Simulation summary

Calculations on the $\mathrm{Va_{N}}$ defect in α-GaN (spin state with total moment 0 μB for defect charge +1 and 1 μB for defect charge 0) with HSE06 hybrid DFT yield a configuration-coordinate difference ΔQ between the q = +1 and q = 0 equilibrium geometries of 2.92 amu^½ Å and a maximum atomic displacement between charge states +1 and 0 of 0.16 Å.